HfWO5 in Pmn21; GGA-PBE; formation energy: -2.61 eV per atom
Re3Se5S, sheet; PET-OMat-S (machine-learned potential); formation energy: -0.22 eV per atom
ordered YGa$_{0.5}$In$_{0.5}$N$_{2}$ in R3m; GGA-PBE (remark: doubtful: it includes the strain energy of another functional's geometry); formation energy: -0.93 eV per atom
Hf1 N3 Nb2 in P4/mmm; GGA-PBEsol; formation energy: -1.47 eV per atom
Au2 Ba1 in P6/mmm; DFT-LDA; formation energy: -0.66 eV per atom
Na3 O9 Sb2 Ta1 in P$\bar{3}$m1; DFT-LDA; formation energy: -2.18 eV per atom
Ba1 O6 Pb1 Sn2 in P4$_{2}$/mcm; GGA-PBE; formation energy: -1.77 eV per atom
ordered Ta$_{0.5}$Nb$_{0.5}$C in P4/mmm; revTPSS; formation energy: -0.73 eV per atom
Ag1 H3 Nb1 O1 in P$\bar{1}$; GGA-PBE; formation energy: -0.36 eV per atom
Fe1 O8 Sc1 V3 in Cmc2$_{1}$; PBE+U; formation energy: -2.62 eV per atom
BaPbTi2O6 in Amm2; DFT-LDA (remark: doubtful: it includes the strain energy of another functional's geometry); formation energy: -3.04 eV per atom
FeSbO4 in F222; GGA-PBEsol (remark: doubtful: it includes the strain energy of another functional's geometry); formation energy: -1.23 eV per atom
HfMoO5 in Cm, Cm order with 71% unlike pairs; GGA-PBEsol; formation energy: -2.55 eV per atom
ordered PbHf$_{0.5}$Ti$_{0.5}$O$_{3}$ in R3m; rev-vdW-DF2 (remark: doubtful: it includes the strain energy of another functional's geometry); formation energy: -2.64 eV per atom
Al1 Ga5 N6 in P$\bar{6}$m2; RPBE+D3 (remark: doubtful: it includes the strain energy of another functional's geometry); formation energy: 0.01 eV per atom
B4 N3 Sb1 in Pmm2; r²SCAN (remark: doubtful: it includes the strain energy of another functional's geometry); formation energy: 0.11 eV per atom